DFT results

Zr2HfN3 (P2_1/m, #11) was studied in HISS, where its calculated band gap equals 0.0 eV. Within HISS+SOC, a Hg2CdSeTe2(100) slab (Imm2, #44) (6.8 Å thick film) is found to have an electron affinity of 4.1 eV. ReHf2S3Se2Te (Cm, #8) was studied in rev-vdW-DF2, where its formation energy equals -1.0 eV/atom. Ta incorporated on the Mo sublattice (Ta_Mo) (site 1 of 2) in VMo2TiS8 (P3m1, #156) (1 in every 6 substituted) was studied in PBEsol+DMFT, where its largest lasting moment of a d shell in the paramagnet equals 0.520 μB and its largest instantaneous moment of a d shell equals 1.821 μB. Within MACE-MPA-0 (machine-learned potential), VCr5Mo (P21/m) is found to have a formation energy of 0.0 eV/atom. Within HSE06+D3, a 2D slab of SnHfS4 (Pmc2_1, #26) (layer count 2) is found to have a calculated smallest direct gap of 1.958 eV. NbKCsFrO4 (I-4, #82) was studied in DFT (PBEsol) (remark: doubtful: the cell and its end members may not have kept one structure), where its energy of mixing from FrK2NbO4 and FrCs2NbO4 in the I-42m structure equals 0.313 meV/atom. Within PET-OMat-S (machine-learned potential), Ag incorporated on the Se sublattice (AgSe) (site 2 of 3) in HfSe3 (P2_1/m, #11) (1 in every 24 substituted) (remark: doubtful: it includes the strain energy of another functional's geometry) is found to have a substitution energy of 0.6 eV. Au incorporated on the Se sublattice (AuSe) in β-InSe (1 in every 16 substituted) was studied in vdW-DF2 (remark: doubtful: the moment doesn't fit the electron count, so bands are partly filled on this k-mesh), where its net spin moment of the cell equals 0.779 μB and its largest spin moment on one atom equals 0.066 μB. an ordered Cd0.8Zn0.2Se0.2Te0.8(100) slab (I-4m2, #119) (6.7 Å thick film) was studied in HSE06 hybrid DFT, where its surface energy equals 0.3 J/m2. Within DFT (PBEsol), a Cu9Ag(110) slab (Pmmm, #47) (6.3 Å thick film) (remark: doubtful) is found to have a work function of 4.9 eV. Ru incorporated on the Al sublattice (RuAl) (4-fold site) in brownmillerite-type Al2Ca2O5 (1 in every 8 substituted) was studied in HSE06 hybrid DFT (remark: doubtful), where its calculated widest gap near the Fermi level equals 2.748 eV. InIr2W (P4/mmm, #123) was studied in HSE12, where its density of states within about 0.2 eV of the Fermi level equals 0.337 states/eV per atom and its mean Fermi velocity equals 8.785 10⁵ m/s. Within optB88-vdW, Be3Li6Si2Ge (Imm2, #44) is found to have a hole mass (harmonic mean over directions) of 0.124 m_e, a shear modulus (Hill average) of 55.11 GPa, a Young's modulus (Hill average) of 127.4 GPa, a highest zone-centre vibration of the computed cell of 495.1 cm⁻¹, a Poisson's ratio (Hill average) of 0.156 and a longitudinal speed of sound in a polycrystal of 7.736 km/s. Within DFT (PBEsol), a neutral C interstitial defect (C_i) in MoW2TaSi8 (C2/m, #12) (simulation box of 36 atoms) is found to have a density of states within about 0.4 eV of the Fermi level of 0.231 states/eV per atom. Al substituting for Cu in RaCuB2O5 (C2) (20% Al) was studied in HSE06 hybrid DFT (remark: doubtful: the k-mesh, or the interpolation on it, may be too coarse), where its calculated gap between filled and empty levels equals 0.099 eV.